Formula, Symmetry, Method, Mean atomic volume [Å3/atom]
CaRuIn, Pnma, MACE-MPA-0 (machine-learned potential), 22.5